compound	space group	case	functional	formation enthalpy [eV per atom]
Ti(O$_{1-x}$Se$_x$)$_2$ (x = 0.0625)	Pbca	randomly mixed alloy	r2SCAN	-3.09